formula  space group  case  functional  remark  result  measured
monoclinic V2O5  C2/m  -  r2SCAN+rVV10  -  calculated widest DOS gap near the Fermi level EF 1.907 eV; calculated E_gap (HOMO-LUMO) 1.907 eV  V2O5 (phase not stated): optical gap = 2.2 eV (undoped)
triclinic MgPb3Sn2Te6  P-1  -  r2SCANh  -  calculated widest DOS gap near the Fermi level EF 1.142 eV; calculated E_gap (HOMO-LUMO) 1.142 eV  -
monoclinic CdSnGeO5  C2/c  neutral Sn vacancy, 32-atom cell  DD-PBE0  doubtful  calculated widest DOS gap near the Fermi level EF 1.621 eV  -
Bi3TaO7  C2221  -  SOGGA  -  calculated widest DOS gap near the Fermi level EF 2.287 eV; calculated E_gap (HOMO-LUMO) 2.287 eV  -